Simulation summary

monoclinic NaCd2InSe3S [Cm] / HSE06 / enthalpy of formation -0.84 eV per atom
tetragonal La2AsTe [P4/mmm] / LDA / enthalpy of formation -1.58 eV per atom
rhombohedral Ca2AuAs [R3m] / r2SCAN+D3(BJ) (remark: doubtful: it includes the strain energy of another functional's geometry) / enthalpy of formation -1.00 eV per atom
tetragonal Ir2CdGa [P4/mmm] / HSE06 / enthalpy of formation -0.27 eV per atom
rhombohedral CaCu2Al [R-3m] / WC / enthalpy of formation -0.23 eV per atom
rhombohedral ordered GaTe0.5S0.5 [R3m] / HSE06 / enthalpy of formation -0.25 eV per atom
orthorhombic In4Sb3Se [Pmm2] / PBEsol / enthalpy of formation -0.08 eV per atom
ScIr2Ga2 [I4/mmm] / PBEsol / enthalpy of formation -0.53 eV per atom
monoclinic CaSe2 [C2/c] / MACE-MPA-0 (machine-learned potential) (remark: doubtful) / enthalpy of formation -1.28 eV per atom
orthorhombic Hf3Rh6Zn2Ga [Immm] / LDA (remark: doubtful: it includes the strain energy of another functional's geometry) / enthalpy of formation -0.90 eV per atom
trigonal ordered PdSe0.75S1.25 [P3m1] / mBEEF (remark: doubtful: it includes the strain energy of another functional's geometry) / enthalpy of formation -0.19 eV per atom
monoclinic ordered Sn0.5Ge0.5S0.25Te0.5Se0.25 [Pm] / r2SCAN (remark: doubtful: it includes the strain energy of another functional's geometry) / enthalpy of formation -0.21 eV per atom
cubic ordered Hf0.5Zr0.5Co2 [F-43m] / WC / enthalpy of formation -0.40 eV per atom
double perovskite Ba2ScTaO6 / r2SCAN+D3(BJ)-ATM / enthalpy of formation -3.55 eV per atom
BaV2O6 [C2/m] / PBEsol / enthalpy of formation -2.65 eV per atom [experiment: BaV2O6 (C222): formation enthalpy = -2282 kJ/mol, or -2.6279 eV/atom (298 K)]
monoclinic Ag2Cu3 [C2/m] / r2SCAN+rVV10 / enthalpy of formation 0.12 eV per atom